Na$_{3}$CeAc$_{2}$S$_{6}$ (space group C2/m) by r²SCAN+rVV10 -> effective mass of conduction electrons along a direction inclined 4° to the reciprocal lattice vector a* 6.1 m₀, electron m* (∥ b) 7.4 m₀, electron m* at 4° relative to the c axis 8.0 m₀
Ba$_{2}$Mn$_{2}$S$_{5}$ (space group C2/m) by r²SCAN -> electron m* (∥ b) 0.82 m₀, conduction-band effective mass at 19° from [101] 5.5 m₀
CsTm2Cu3Se5 (space group Cmcm) by r²SCAN -> conduction-band effective mass along a 0.24 m₀, electron m* (∥ b) 1.5 m₀, effective mass of electrons along the crystallographic c axis 1.7 m₀
Li$_{2}$Cd$_{2}$TeO$_{6}$ (space group C2/m) by r²SCAN -> electron m* (∥ b) 0.34 m₀, electron effective mass at 7° from the a axis 0.36 m₀, effective mass of electrons at an angle of 7° to the normal of the ab plane 0.51 m₀
Na$_{6}$Cu$_{9}$(PO$_{4}$)$_{8}$ (space group P-1) by r²SCAN -> conduction-band effective mass at 4° to the b direction 49 m₀
Cr2TiO5 (space group C2/c) by r²SCAN+U -> effective mass of electrons along the crystallographic c axis 1.4 m₀, electron m* (∥ b) 3.3 m₀
AgW2O2F9 (space group P2/c) by r²SCAN+rVV10 -> electron m* (∥ b) 6.0 m₀, conduction-band effective mass at 19° from [10−1] 14 m₀
SrLaMnTaO6 (space group Pc) by r²SCAN+U -> electron m* (∥ b) 3.1 m₀, effective mass of electrons at an angle of 4° to the normal of the ab plane 3.6 m₀, electron effective mass at 4° from the a axis 4.9 m₀